Simulation summary

Calculations on a Si adatom on Ni(111) with RPBE yield a shortest distance to an Ni atom at the most stable adsorption site of 2.23 Å, a perpendicular height over the clean surface's highest atom, in the most favorable site of 1.68 Å, a net atomic charge from Bader analysis at the most stable site of 0.48 e, an absolute value of the Hirshfeld-projected spin moment on the adatom, most stable site of 0.11 Bohr magnetons and a hcp−fcc hollow-site energy difference of -0.011 eV.